When a neutral sulfur vacancy defect in WSSe (space group P6̄m2, No. 187) (24-atom cell, from the pure elements) is calculated with PET-MAD-S 1.6+D3(BJ) (machine-learned potential), the E_f is 3.94 eV.
When neutral antisite sulfur on the tin sublattice in TiSnS₃Se (space group P3m1, No. 156) (24-atom cell, from the pure elements) is calculated with LDA, the E_f is 2.27 eV.
We ran r²SCAN on a neutral Cu interstitial in In4Ga3AlN8 (space group Cm) (32-atom cell, from the pure elements) and found that its E_f is 3.82 eV.
We ran LDA on a neutral molybdenum vacancy defect (site 3 of 3) in Mo₃ReS₈ (space group Pmm2, No. 25) (24-atom cell, from the pure elements) (remark: doubtful: it includes the strain energy of another functional's geometry) and found that its E_f is 6.76 eV.
We ran WC on a neutral indium vacancy defect (site 2 of 3) in In₃GaO₆ (space group R3, No. 146) (40-atom cell, from the pure elements) (remark: doubtful: it includes the strain energy of another functional's geometry) and found that its E_f is 8.65 eV.
We ran WC on neutral antisite indium on the silver sublattice in chalcopyrite AgInS₂ (space group I4̄2d, No. 122) (32-atom cell, from the pure elements) (remark: doubtful: it includes the strain energy of another functional's geometry) and found that its E_f is 0.79 eV.
When neutral antisite tantalum on the hafnium sublattice in HfTaC₂ (space group R3̄m, No. 166) (28-atom cell, from the pure elements) is calculated with r²SCAN, the E_f is 0.97 eV.
We ran r2SCAN+D3(BJ) on a neutral selenium self-interstitial in Mo₂S₃Se (space group P3̄m1, No. 164) (36-atom cell, from the pure elements) and found that its E_f is 2.16 eV.
When a neutral silicon self-interstitial in Ge₅Si₃ (space group Pmm2, No. 25) (32-atom cell, Si-rich) is calculated with PBEsol, the E_f is 3.41 eV.
We ran TPSS on a neutral O vacancy (site 5 of 6) in Be5CdO6 (space group Cm) (36-atom cell, from the pure elements) (remark: doubtful: it includes the strain energy of another functional's geometry) and found that its E_f is 5.67 eV.
When a neutral nitrogen vacancy defect (site 1 of 8) in GeSi₅N₈ (space group Pm, No. 6) (28-atom cell, from the pure elements) is calculated with PBEsol, the E_f is 5.38 eV.
When neutral antisite nitrogen on the carbon sublattice in TaNbCN (space group P3m1, No. 156) (36-atom cell, from the pure elements) is calculated with PBE, the E_f is -1.88 eV.